DFT results

Calculations on CsSb2Se4 (P-1) with HSE06 yield a calculated direct band gap of 1.95 eV and a calculated band gap in the presence of spin-orbit coupling of 1.55 eV.